{"formula": "CdCu2SiSeSTe2", "sg": "P1", "xc": "HISS", "bulk modulus [GPa]": 61}
{"formula": "Ga2ZnSTeSe2", "sg": "P1", "xc": "DFT (r2SCAN)", "mean bond length at the Te site for 3-fold coordination [angstrom]": 2.615}